First-principles data

The ligand transfer F* + AlCl3 → Cl* + AlFCl2, which hands Cl to a top Mg atom (originally bonded to 5 F) on MgF2(110) (1.58 nm² cell) was studied in ωB97M-V//r²SCAN+rVV10 (remark: not checked against measurements), where its most strongly bound state energy found, relative to the isolated reactants equals -2.69 eV.
The ligand transfer F* + AlCl3 → Cl* + AlFCl2, which hands Cl to a top Zn atom (originally bonded to 5 F) on ZnF2(110) (1.65 nm² cell) was studied in rev-vdW-DF2//r²SCAN+rVV10 (remark: not checked against measurements), where its most strongly bound state energy found, relative to the isolated reactants equals -2.89 eV and its ΔE (most strongly bound state found → separated products) equals 2.36 eV.
Within HSE06-D3(BJ)//r²SCAN+rVV10, the ligand transfer F* + Ga(NMe2)3 → NMe2* + GaF(NMe2)2, which hands NMe2 to a top Zn atom (originally bonded to 4 F and 1 O) on fluorinated ZnO(10-10) in the wurtzite structure, 11.9×10¹⁴ F/cm² (1.34 nm² cell) (remark: not checked against measurements; its electronic state is in doubt; the surface is metastable, as it has a lower form) is found to have a most strongly bound state energy found, relative to the isolated reactants of -2.39 eV and a ΔE (most strongly bound state found → separated products) of 1.69 eV.
Within r²SCAN+rVV10, the ligand transfer F* + Hhfac → hfac* + HF, which hands hfac to a top Sn atom (originally bonded to 6 F) on SnF4(001) (1.65 nm² cell) (remark: not checked against measurements) is found to have a most strongly bound state energy found, relative to the isolated reactants of -0.86 eV and a ΔE (most strongly bound state found → separated products) of 0.81 eV.
Within r²SCAN+rVV10, the ligand transfer F* + Al(C2H5)3 → C2H5* + AlF(C2H5)2, which hands C2H5 to a top Hf atom (originally bonded to 5 F and 3 O) on fluorinated m-HfO2(-111), F areal density 18.3 × 10¹⁴ cm⁻² (1.31 nm² cell) (remark: not checked against measurements; the starting site has a lower form; the surface is metastable, as it has a lower form) is found to have a most strongly bound state energy found, relative to the isolated reactants of -2.05 eV and a ΔE (most strongly bound state found → separated products) of 2.20 eV.
The ligand transfer F* + SiF2Cl2 → Cl* + SiF3Cl, which hands Cl to a top La atom (originally bonded to 9 F) on LaF3(0001) (1.33 nm² cell) was studied in RPBE//r²SCAN+rVV10 (remark: not checked against measurements), where its most strongly bound state energy found, relative to the isolated reactants equals -0.06 eV.
The ligand transfer F* + HCl → Cl* + HF, which hands Cl to a top Ga atom (originally bonded to 5 F) on fivefold site of GaF3(01-12) (2.01 nm² cell) was studied in r²SCAN+rVV10 (remark: not checked against measurements), where its most strongly bound state energy found, relative to the isolated reactants equals -1.68 eV.